| formula | system | theory | remark | energy change on moving the solute from a substitutional site in bulk Mo to the segregation site [eV] |
|---|---|---|---|---|
| Cl at a Σ = 11 (332)[1-10] symmetric tilt GB in body-centred cubic Mo | most stable interstitial site, one solute atom per 0.93 nm² | r2SCAN meta-GGA | this method missed its lab check | -1.83 |